| Crystal | Symmetry | System | Functional | Result | measured |
|---|---|---|---|---|---|
| Nb8CN4 | P4/mmm | phosphorus incorporated on the nitrogen sublattice, dopant: P, 25% | DFT-PBEsol | electronic density of states near the Fermi level (within about 0.4 eV) 0.668 states/eV per atom | - |
| zircon-type VLuO4 | I41/amd | - | DFT (r2SCAN) | lattice parameter along the a axis 7.016 Å; lattice parameter c 6.215 Å | a = 7.026, c = 6.231 Å (zircon) |